First-principles data

tetragonal Al8Fe4Ca (space group I4/mmm) by r2SCAN + spin-orbit coupling => magnetocrystalline anisotropy constant 0.074 MJ/m³, E_MCA 0.022 meV per magnetic atom, magnetocrystalline anisotropy field μ₀H_A 0.39 T, magnetic hardness parameter √(K/(μ₀M_s²)) 0.64, theoretical maximum energy product 45 kJ/m³
orthorhombic InNi2Ba (space group Cmcm) by r2SCAN + spin-orbit coupling => magnetocrystalline anisotropy constant 0.28 MJ/m³, E_MCA 0.084 meV per magnetic atom
orthorhombic Co2Cr (space group Cmcm) by r2SCAN + spin-orbit coupling => magnetocrystalline anisotropy constant 0.69 MJ/m³, E_MCA 0.048 meV per magnetic atom
monoclinic Cr2N (dichromium nitride) (space group P21/c) by r2SCAN + spin-orbit coupling => magnetocrystalline anisotropy constant 0.22 MJ/m³, E_MCA 0.021 meV per magnetic atom
hexagonal RhFe3Y2 (space group P63/mmc) by r2SCAN + spin-orbit coupling => magnetocrystalline anisotropy constant -0.33 MJ/m³, E_MCA -0.070 meV per magnetic atom
hexagonal PtCo5 (space group P-62m) by r2SCAN + spin-orbit coupling => magnetocrystalline anisotropy constant 2.80 MJ/m³, E_MCA 0.24 meV per magnetic atom, magnetocrystalline anisotropy field μ₀H_A 4.4 T, magnetic hardness parameter √(K/(μ₀M_s²)) 1.18, theoretical maximum energy product 506 kJ/m³
tetragonal GaIr2Ni4Si (space group P-4m2) by r2SCAN + spin-orbit coupling => magnetocrystalline anisotropy constant 2.11 MJ/m³, E_MCA 0.63 meV per magnetic atom, magnetocrystalline anisotropy field μ₀H_A 16 T, magnetic hardness parameter √(K/(μ₀M_s²)) 4.90, theoretical maximum energy product 22 kJ/m³
tetragonal RhCoNb2 (space group P4/mmm) by r2SCAN + spin-orbit coupling => magnetocrystalline anisotropy constant -0.18 MJ/m³, E_MCA -0.067 meV per magnetic atom
orthorhombic AlFe4La (space group Cmmm) by r2SCAN + spin-orbit coupling => magnetocrystalline anisotropy constant 0.23 MJ/m³, E_MCA 0.035 meV per magnetic atom
LaFe2GeC (space group Cmcm) by r2SCAN + spin-orbit coupling => magnetocrystalline anisotropy constant 0.72 MJ/m³, E_MCA 0.18 meV per magnetic atom
Ca3Mg2Ni13 (space group R-3m) by r2SCAN + spin-orbit coupling => magnetocrystalline anisotropy constant 0.32 MJ/m³, E_MCA 0.038 meV per magnetic atom, magnetocrystalline anisotropy field μ₀H_A 3.6 T, magnetic hardness parameter √(K/(μ₀M_s²)) 2.84, theoretical maximum energy product 10 kJ/m³
hexagonal CuNiBa2Sb2 (space group P-6m2) by r2SCAN + spin-orbit coupling => magnetocrystalline anisotropy constant 0.15 MJ/m³, E_MCA 0.16 meV per magnetic atom
BaPd3 (space group R-3m) by r2SCAN + spin-orbit coupling => magnetocrystalline anisotropy constant 0.12 MJ/m³, E_MCA 0.020 meV per magnetic atom
tetragonal Ga5Mn2Nb (space group I4/mmm) by r2SCAN + spin-orbit coupling => magnetocrystalline anisotropy constant 0.0096 MJ/m³, E_MCA 0.0035 meV per magnetic atom
trigonal Ga2Ni2Mn (space group P-3m1) by r2SCAN + spin-orbit coupling => magnetocrystalline anisotropy constant 0.42 MJ/m³, E_MCA 0.18 meV per magnetic atom, magnetocrystalline anisotropy field μ₀H_A 1.6 T, magnetic hardness parameter √(K/(μ₀M_s²)) 1.07, theoretical maximum energy product 93 kJ/m³
orthorhombic RuCo3Zr4 (space group Pmmm) by r2SCAN + spin-orbit coupling => magnetocrystalline anisotropy constant 0.0078 MJ/m³, E_MCA 0.0022 meV per magnetic atom
orthorhombic Fe4ZrHf2Si4 (space group Immm) by r2SCAN + spin-orbit coupling => magnetocrystalline anisotropy constant 0.16 MJ/m³, E_MCA 0.039 meV per magnetic atom
rhombohedral CsCrN6H18Cl4O8 (space group R-3) by r2SCAN + spin-orbit coupling => magnetocrystalline anisotropy constant -0.0022 MJ/m³, E_MCA -0.0056 meV per magnetic atom
Co5Ir3 (space group C2/c) by r2SCAN + spin-orbit coupling => magnetocrystalline anisotropy constant 2.06 MJ/m³, E_MCA 0.25 meV per magnetic atom, magnetocrystalline anisotropy field μ₀H_A 4.0 T, magnetic hardness parameter √(K/(μ₀M_s²)) 1.25, theoretical maximum energy product 330 kJ/m³
hexagonal Pt3Ni2Sr (space group P6/mmm) by r2SCAN + spin-orbit coupling => magnetocrystalline anisotropy constant -2.90 MJ/m³, E_MCA -0.92 meV per magnetic atom
tetragonal Pd6MnSc (space group P4/mmm) by r2SCAN + spin-orbit coupling => magnetocrystalline anisotropy constant -0.16 MJ/m³, E_MCA -0.12 meV per magnetic atom
tetragonal AgVZr2 (space group P4/mmm) by r2SCAN + spin-orbit coupling => magnetocrystalline anisotropy constant 0.086 MJ/m³, E_MCA 0.042 meV per magnetic atom
hexagonal Bi2MnLa6 (space group P-62m) by r2SCAN + spin-orbit coupling => magnetocrystalline anisotropy constant 0.24 MJ/m³, E_MCA 0.45 meV per magnetic atom
TiVCo2 (space group P4/mmm) by r2SCAN + spin-orbit coupling => magnetocrystalline anisotropy constant -0.059 MJ/m³, E_MCA -0.0062 meV per magnetic atom